Computed values

Q: What does HSE06 give for an O-vacancy–N complex near the interface of non-crystalline Al₂O₃ on ZnO(112̄0) (a-Al₂O₃ side of interface 1, d = 0.5 Å) (remark: one site in one model; a lower structure may be missing; not checked against measurements)?
A: The N binding energy relative to the gas-phase atom (positive when bound, electron chemical potential at the ZnO CBM) is 4.33 eV.

Task: estimate the HSE06 result for V_O with added N near the a-Al₂O₃/a-InGa₃Zn₂O₈ interface (a-InGa₃Zn₂O₈ side of interface 1, d = 4.9 Å) (remark: one site in one model; a lower structure may be missing; the defect moves or rebonds away from this site; a nearby site is lower; a lower state of another sort isn't counted; includes a wider rearrangement of the stack; its depth differs with its charge; not checked against measurements).
Answer: N binding energy with E_F at the valence band edge of a-InGa₃Zn₂O₈ (free-atom reference, positive = bound) 6.06 eV